Compound, Symmetry, System, Theory, Remark, E_f [eV]
PtCu3Al, R3m, "neutral Cu vacancy (next to 3 Al and 9 Cu), 35-atom cell, from the pure elements", r2SCAN-L, doubtful: it includes the strain energy of another functional's geometry, 1.05
ordered AlP0.8Sb0.2, Cm, "neutral phosphorus monovacancy (V_P) (site 3 of 4), 50 atoms per supercell, pure elements as reference", PBEsol, -, 3.92
Ni2AgCuAl6, P3m1, "neutral aluminum-on-nickel antisite defect (Al_Ni) (site 1 of 2), 40 atoms per supercell, pure elements as reference", SOGGA, doubtful, 2.59
CeNi9Si2, I41/amd, "neutral Ni vacancy (12-fold site), 24-atom cell, from the pure elements", SevenNet-0 (machine-learned potential), -, 1.17
Zr3Ge2, P4/mbm, "neutral germanium monovacancy (V_Ge), supercell of 30 atoms, under zirconium-rich conditions", r2SCAN, -, 1.30
RbCrSnSe4, Pm, "neutral selenium monovacancy (V_Se) (site 2 of 4), 28 atoms per supercell, pure elements as reference", r2SCAN, "doubtful: the cells may differ in a second way, such as a distortion that only some of them made, so their differences needn't come from the stated change", 1.83
ordered LiCl0.75Br0.25, Pm-3m, "neutral chlorine-on-bromine antisite defect (Cl_Br), 32 atoms per supercell, pure elements as reference", HSE06, doubtful: it includes the strain energy of another functional's geometry, -0.57
YTa2Ni9, R-3m, "neutral nickel monovacancy (V_Ni) (10-fold site), 36 atoms per supercell, pure elements as reference", PET-OMat-S (machine-learned potential), -, 1.82
IrGeP, Pmn2_1, "neutral germanium-on-phosphorus antisite defect (Ge_P), 24 atoms per supercell, pure elements as reference", r2SCAN+SOC, doubtful: it includes the strain energy of another functional's geometry, 1.22
Ga2S2Se, I4_1md, "neutral gallium monovacancy (V_Ga), 40 atoms per supercell, pure elements as reference", PET-OMat-S (machine-learned potential), -, 3.09
C15 ZrMo2, Fd-3m, "neutral zirconium monovacancy (V_Zr), supercell of 24 atoms, under zirconium-rich conditions", HSE06, doubtful: it includes the strain energy of another functional's geometry, 6.50
trilithium arsenide (Li3As), P6_3/mmc, "neutral interstitial lithium (Li_i), supercell of 24 atoms, under arsenic-rich conditions", rev-vdW-DF2, doubtful: it includes the strain energy of another functional's geometry, 1.79
PdCuGaO4, Imma, "neutral Pd vacancy, 28-atom cell, from the pure elements", r2SCAN+D3(BJ)-ATM, doubtful: it includes the strain energy of another functional's geometry, 1.97
ordered GaP0.625Sb0.375, Pm, "neutral gallium-on-phosphorus antisite defect (Ga_P) (site 4 of 5), 32 atoms per supercell, pure elements as reference", PBEsol, doubtful, 1.70
Ca3LaSn12, P4/mmm, "neutral tin-on-calcium antisite defect (Sn_Ca) (site 2 of 2), 32 atoms per supercell, pure elements as reference", OFR2, doubtful: it includes the strain energy of another functional's geometry, 2.36
NbCo4Ag, F-43m, "neutral interstitial oxygen atom (O_i), 24 atoms per supercell, pure elements as reference", HSE06, doubtful: it includes the strain energy of another functional's geometry, -1.03
LaRh6Ge4, P-6m2, "neutral Ge vacancy (9-fold site), 33-atom cell, from the pure elements", r2SCAN, -, 3.93
Hf4SnSe9Te, Cm, "neutral hafnium monovacancy (V_Hf) (site 3 of 4), 30 atoms per supercell, pure elements as reference", HSE06+D3(BJ), doubtful: it includes the strain energy of another functional's geometry, 7.16
ordered Hg0.5Zn0.5Te, Pna2_1, "neutral zinc-on-mercury antisite defect (Zn_Hg), 32 atoms per supercell, pure elements as reference", LDA, doubtful: it includes the strain energy of another functional's geometry, -0.05
La3Pt3Ge, P-1, "neutral germanium monovacancy (V_Ge), 28 atoms per supercell, pure elements as reference", SevenNet-0 (machine-learned potential), -, 1.30
CaCu2GaGe, Imm2, "neutral copper-on-germanium antisite defect (Cu_Ge), 25 atoms per supercell, pure elements as reference", HSE06, doubtful: it includes the strain energy of another functional's geometry, 1.09
PbSnSSe, R3m, "neutral tin monovacancy (V_Sn) (next to 6 Se), 32 atoms per supercell, pure elements as reference", PET-MAD-S 1.6 (machine-learned potential), -, 0.70
Mg3Zn5Se4Te4, Pm, "neutral tellurium monovacancy (V_Te) (site 2 of 4), 32 atoms per supercell, pure elements as reference", r2SCAN, -, 3.45
ordered Sr0.25Ca0.75Pd, P4/mmm, "neutral strontium monovacancy (V_Sr), 32 atoms per supercell, pure elements as reference", optPBE-vdW, doubtful: it includes the strain energy of another functional's geometry, 2.44